DFT results

Compound  Space group  System  Functional  Remark  Result
monoclinic PbSiCl6  No. 5  -2.4% uniaxial strain along [100]  RPBE+D3  -  computed bandgap energy 3.5 eV
cubic LuIn3  No. 221  on the lattice of LaIn3  SCAN  doubtful  density of electronic states g(E) within roughly 0.2 eV on either side of the Fermi level 0.399 states/eV per atom; mean Fermi speed 8.194 10⁵ m/s